First-principles data

| compound | system | theory | remark | binding energy Eb of the hafnium 4f7/2 level with respect to the vacuum level of the surface without adsorbates (calibrated to one measured line) [eV] |
|---|---|---|---|---|
| amorphous HfO2 with 6.7 F per nm² | surface Hf atom (bonded to 3 O and 3 F, and to Cl of the adsorbate; 2.7 Å below the adsorbate-free surface's top heavy atom) beside intact adsorbed AlCl3, coverage 0.84 per nm² | HSE06 ΔSCF on r²SCAN+rVV10 geometries | its lab check passed, but had no case like this; one small patch, and a learned potential made the glass; the surface is metastable, as it has a lower form; its calibration, in a metal, may not carry over; less sure for a transition metal in a compound | 22.71 |